compound & method & adsorption energy difference between the foot of the step and the terrace (step minus terrace, negative if the step is favored) [eV] \\
\hline
single Nb adatom at a close-packed step of Ir(100) & PBEsol & -0.379 \\